Simulation summary

formula & symmetry & case & method & remark & result \\
\hline
reaction in water in which HO$_{2}$⁻ retains its O–O bond while cleaving the In–O bond of an In(OH)$_{2}$(H$_{2}$O)-OIn(OH)$_{2}$(H$_{2}$O) cluster used to model In$_{2}$O$_{3}$ & - & 3 further explicit waters, etchant at 1 mol/L, a path on which the metal first binds the new group & ωB97M-V/C-PCM//B3LYP-D4 & this method missed its lab check; includes the metal's uptake of water; the metal may hold too few waters; forms with a further bridge, which can be much lower, were left out & Gibbs free energy of the reactant complex relative to the separated reactants at 25 °C -115.6 kJ mol⁻¹; Gibbs energy of activation Δ‡G for TS1 measured from the isolated reactants (formation of the In-O bond, 25 °C) -96.7 kJ mol⁻¹; relative free energy ΔG of IM1 at 25 °C (bond still intact, new ligand other than water at the metal centre, separated reactants taken as zero) -106.2 kJ mol⁻¹; free energy of the third transition state (In-O bond breaking) with respect to the isolated reactants at 25 °C -73.0 kJ mol⁻¹; ΔG of the product complex vs. separated reactants (25 °C) -79.1 kJ mol⁻¹ \\
*SiH$_{4}$ + *Br → *SiH$_{3}$ + *HBr on ScSi(010) (Sc/Si-terminated, cell axes c < a < b) & - & - & harmonic transition-state theory on RPBE//rev-vdW-DF2 & - & log10(k$_{f}$/s⁻¹) at 200 °C, per site at unit coverages -14.0; log10(k$_{f}$/s⁻¹) at 300 °C, per site at unit coverages -9.3; log10(k$_{f}$/s⁻¹) at 400 °C, per site at unit coverages -6.0; log10 k$_{b}$ (s⁻¹ per site, unit coverages) at 300 °C 10.1 \\
F/Si(100)-(2×1) (1 ML, one F per dimer atom) & - & N atom (bonded to 2 C and Ti; one of 3 alike) of intact adsorbed Ti(NMe2)4, coverage 0.85 per nm² & r²SCAN ΔSCF on r²SCAN+rVV10 geometries & not checked against measurements; partly dissociated, with a bond stretched by over 18%; at best metastable, as a reacted form is lower & shift in nitrogen 1s binding energy from that of nitrogen bonded to 2 C and Ti in gaseous tetrakis(dimethylamino)titanium 1.13 eV; initial-state part of the N 1s shift (relative to N bonded to 2 C and Ti in gaseous Ti(NMe2)4) 2.17 eV; final-state (screening) part of the N 1s shift (relative to N bonded to 2 C and Ti in gaseous Ti(NMe2)4) -1.04 eV \\
gaseous ZrCpCl2 & - & name: dichloro(cyclopentadienyl)zirconium & G0W0@ωB97X-D3(BJ)//ωB97X-D3(BJ) & not checked against measurements & vertical ionization energy from occupied level 1 (counted from the HOMO, degenerate levels as one) 7.0 eV; vertical ionization energy from occupied level 2 (counted from the HOMO, degenerate levels as one) 9.7 eV; vertical ionization energy from occupied level 3 (counted from the HOMO, degenerate levels as one) 10.0 eV; vertical ionization energy from occupied level 4 (counted from the HOMO, degenerate levels as one) 11.5 eV; vertical ionization energy from occupied level 5 (counted from the HOMO, degenerate levels as one) 11.7 eV; vertical ionization energy from occupied level 6 (counted from the HOMO, degenerate levels as one) 12.3 eV \\
surface reaction RhCl(PF3)2(ads) → RhCl(PF3)(ads) + PF3(ads) on CO-covered Rh(111) (7.6 CO per nm²) & - & A = 1.57 nm² & rev-vdW-DF2 & the barrier may be too high, as the path starts above the reactants' lowest state; an earlier saddle may be higher & r(Rh···F) of the scissile bond in the transition structure 2.67 angstrom; transition-state imaginary-mode wavenumber with immobile slab atoms, sign dropped 51 cm⁻¹; net Bader charge of the adsorbate at the transition state 0.04 e; ZPVE correction to the forward barrier height -0.02 eV \\
beta-gallia & - & cadmium-on-gallium substitution (CdGa), charge 0, spin 1/2, on the Ga site with 6 O at a mean 2.00 Å, about C1 symmetry, nucleus: O with 2 Ga at 1.81 to 1.90 Å and 1 Cd at 2.17 Å, 3.42 Å from the atom with the most spin & DD-PBE0 on HSE06 geometries & - & ¹⁷O Fermi contact term -4.98 MHz; uniaxial hyperfine constant b of the oxygen-17 nucleus (A∥ = a + 2b) -8.84 MHz; ¹⁷O quadrupole coupling constant 4.38 MHz; spin-up minus spin-down electron count in the atom's Voronoi cell 0.050 electrons \\
Si dangling-bond defect of the Si_2O≡Si type near the interface of HfSiO$_{4}$ on Si(001) & - & 0.7 Å into the Si from interface 1, the upper (001) face of Si against HfSiO4, total charge 0, reaction: Si-H → bare Si + H in a nearby bond & HSE06 & one path at one site in one model; this method missed its lab check & barrier for the forward reaction 2.89 eV; E$_{a}$,rev 0.84 eV; reaction energy (negative = exothermic) 2.05 eV \\
ordered Hf$_{0.5}$Zr$_{0.5}$O$_{2}$ & Pc & titanium–aluminum complex (TiHf–AlZr), an ordered alloy, in its lowest form at each charge & r2SCAN & the pair may not be bound; the supercell may bias an open shell's anisotropy; not checked against measurements & biaxial strain coefficient of the formation energy ((001) plane, tensile strain positive) in charge state -3, Fermi energy at the valence-band maximum 4 meV/%; strain coefficient of the formation energy for uniaxial stress along [100], tension positive, charge state q = -3, E$_{F}$ = VBM 12 meV/% \\
Mn monomer on Pd(100) & - & - & transition-state theory on RPBE with PBEsol's prefactor & the same calculation in r2SCAN+rVV10 missed its lab check on barriers; the slab's magnetism may be an artefact; the prefactor is assumed, and may be tenfold off & surface exchange rate per path for the adatom at 25 °C 83 s⁻¹; surface exchange rate per path for the adatom at 100 °C 11000 s⁻¹; surface exchange rate per path for the adatom at 250 °C 3.2e+06 s⁻¹; surface exchange rate per path for the adatom at 400 °C 7.2e+07 s⁻¹ \\
Li and Si co-doped wurtzite AlN (12.5% and 25% of cation sites, respectively) & - & stress-free, one quasi-random Al30Si12Li6N48 cell, uniform polarization reversal through the layered hexagonal structure & r2SCAN & not checked against measurements & polarization switching barrier 238.7 meV per formula unit; ΔE(reversed − initial), same dopant site occupancy 0.2 meV per formula unit; half the switched polarization along c 139.6 μC cm⁻² \\
hydroxylated monoclinic ZrO$_{2}$($\bar{1}$11) surface (4.5 bridging OH/nm²) & - & Ti atom (bonded to 4 N, and to O of the surface) of intact adsorbed Ti(NMe2)4, coverage 0.75 per nm² & HSE06 ΔSCF on r²SCAN+rVV10 geometries & not checked against measurements; a bond of the surface opens; less sure for a transition metal in a compound & core-level Ti 2p3/2 binding-energy shift (relative to Ti bonded to 4 N in gaseous Ti(NMe2)4) 0.35 eV \\
S on O's site near the interface of amorphous HfO2 on monolayer MoS2 & - & 1.4 Å into the amorphous HfO2 from interface 2, at a site bonded to 3 Hf & HSE06+D3(BJ) & one site in one model; a metastable level; includes a wider rearrangement of the stack; not converged with the cell's size; an unsure charge correction; this method missed its lab check; includes rebonding & vertical +6 → +5 transition level above the valence band maximum of monolayer MoS$_{2}$ 1.47 eV; lattice relaxation energy following the vertical +6 → +5 transition 1.03 eV; ΔQ (+6/+5) 5.9 amu^½ Å \\
wurtzite GaN & P63mc & interstitial Fe, net spin 5 μB at charge +3 and 4 μB at charge +2 & DD-r²SCAN & such values missed their lab check & vertical emission energy for radiative capture of an electron by the defect in charge state +3 2.70 eV; vertical valence-band-to-defect transition energy, initial charge +3 0.99 eV \\
(101)-oriented alpha-cristobalite SiO$_{2}$ with 4.9 Q3 Si-OH surface sites per nm² & - & band of the antisymmetric Hf-O stretch of OH bonded to Hf (one mode per cell) at the reacting site before the step Hf-O-H* + Hf(NMe2)4 → Hf-O-Hf(NMe2)3* + HNMe2 (earlier: HfCl4 binds at O-H and loses Cl as HCl, then H2O replaces the grafted group's Cl with OH, releasing HCl (three times)), 1.6 nm² cell & r²SCAN+rVV10 & - & average length of the bonds undergoing the stretching vibration 2.026 angstrom; Cartesian IFC between the bonded atoms in the bond direction 14.5 eV/Å² \\
gallium antimonide & - & sodium-on-gallium substitution (NaGa), charge -2, Na relaxed off the site, like an interstitial beside a vacancy, no free-carrier scattering, 1e20 defects/cm³ & r²SCAN + T-matrix and Boltzmann transport & this method missed its lab check on dopants that give free carriers; the defect's scattering is probably a little low & phonon thermal conductivity at 300 K with defect-induced force-constant changes but no mass difference 11.4 W/m·K \\
interstitial H in the HfO$_{2}$/Si(001) interface region & - & 7.9 Å into the Si from interface 2, the lower (001) face of Si against HfO2, bonded to 2 Si at charge +1, bonded to 1 Si at charge -1 & TASK & one site in one model; a metastable level in HSE06; the same calculation in HSE06 missed its lab check & E(+1/0) − E$_{V}$, with E$_{V}$ of Si 0.64 eV \\
hexagonal La2O3 & P-3m1 & Mn on La's site, charge +2, spin 1, about C3v symmetry, nucleus: La with 7 O at 2.35 to 2.73 Å, 4.03 Å from the atom with the most spin, mean of 6 alike & HSE06 & - & spin-up minus spin-down electron count in the atom's Voronoi cell 0.000 electrons \\
N-decorated O vacancy near the interface of amorphous Al$_{2}$O$_{3}$ on amorphous InGaZnO$_{4}$ & - & 1.6 Å into the amorphous InGaZnO4 from interface 2 & TASK & one site in one model; a metastable level in HSE06; the glass itself may hold the carrier; includes a wider rearrangement of the stack; an unsure charge correction; the same calculation in HSE06 missed its lab check & defect level (+4/+3) above E$_{V}$ of a-InGaZnO$_{4}$ 1.89 eV \\
gaseous FeH2(CO)2 & - & name: dicarbonyldihydridoiron & G0W0@ωB97X-D3(BJ)//ωB97X-D3(BJ) & not checked against measurements & vertical ionization energy from occupied level 13 (counted from the HOMO, degenerate levels as one) 35.6 eV \\
orthorhombic dinickel silicide & Pnma & vacancy-mediated migration of antimony, starting from Sb on Ni's site and a vacancy of Ni, whose lowest pair has Sb moved to Si's site, axes b < a < c & RPBE on r²SCAN geometries & the same calculation in r2SCAN missed its lab check; an upper bound & extrinsic diffusion activation energy (fixed vacancy concentration) 0.65 eV \\
uncovered (0001) face of cobalt & - & surface Co atom (bonded to H and 9 Co, and to Si of the adsorbate; 0.1 Å above the adsorbate-free surface's top heavy atom; one of 3 alike) beside the adsorbed product of the step SiH2* → SiH* + H* (earlier: SiH4 dissociates at its bond to H, then the fragment gives H to the face), coverage 1.19 per nm² & r²SCAN ΔSCF on r²SCAN+rVV10 geometries & its lab check passed, but had no case like this; the product may have lower forms; about the mean of a spin-split line & E$_{B}$(Co 2p3/2) − E$_{B}$(substrate Co 2p3/2) 0.01 eV; initial-state Co 2p3/2 chemical shift referenced to the substrate signal -0.03 eV; screening component of the substrate-referenced cobalt 2p3/2 binding-energy shift 0.04 eV \\
ruthenium (0001) bearing a complete H adlayer in the fcc positions & - & Si atom (bonded to 4 H, and to 3 Ru of the surface) of intact adsorbed SiH3, coverage 0.99 per nm² & PBEsol ΔSCF on r²SCAN+rVV10 geometries & its lab check passed, but had no case like this; a bond of the surface opens & Si 2p3/2 BE (vs. E$_{F}$, one-point calibration to experiment) 99.99 eV \\
substitutional Ge on the Al site at the Σ3 (111)[1$\bar{1}$0] symmetric tilt grain boundary of CsCl-type RuAl & - & one solute atom per 0.62 nm² & r2SCAN & not checked against measurements; the fracture surfaces are metastable & solute-induced change in the work of separation per solute atom in the Rice-Wang model, lowest-energy site on either fracture surface (negative = embrittling) -0.72 eV; Δ(2γ_int), solute at its most stable site on either fracture surface -0.19 J m⁻²; fracture-surface segregation energy, lowest over the sites of both surfaces, relative to substitutional solute in bulk RuAl (negative = attractive) -0.73 eV \\
amorphous oxide with a metal composition of In:Ga:Zn = 1:3:2 & - & In atom (bonded to 6 O at 2.12 to 2.24 Å), defect-free, quenched sample 6 & HSE06 on r²SCAN geometries & such values missed their lab check, which had only other elements; a learned potential made the glass & ¹¹⁵In nuclear quadrupole coupling constant (C_Q) 143 MHz \\